{"formula": "YAgSe2", "sg": "P2/m", "xc": "DFT (PBEsol)", "bulk modulus B0 [GPa]": 52}
{"formula": "4Hb-tantalum disulphide", "case": "-2.25% biaxial strain in the (11-20) plane", "xc": "HSE03", "DOS within ~0.4 eV of EF [states/eV per atom]": 0.445}